Computed values

URhGe$_{2}$ [Immm]
functional: DFT-r2SCAN
calculated energy band gap: 0.00 eV

Zr4SnC2Bi [P-6m2]
functional: DFT-r2SCAN
bandgap calculated with spin–orbit coupling (SOC): 0.00 eV

Zr$_{2}$CoPd [C2/m]
functional: DFT-r2SCAN
net spin moment: 0.00 μB/atom

Sc$_{3}$CuAg$_{2}$ [P4/mmm]
functional: DFT-r2SCAN
unscreened Drude plasma energy: 4.96 eV
minimum Drude plasma frequency over polarization directions: 4.89 eV
lowest plasmon energy ħω_pl: 11.56 eV
plasmonic quality factor −ε$_{1}$/ε$_{2}$ at 633 nm: 0.36
fraction of incident sunlight absorbed by an opaque specimen: 41 %
visible transmittance T$_{vis}$ at a film thickness of 10 nm: 53 %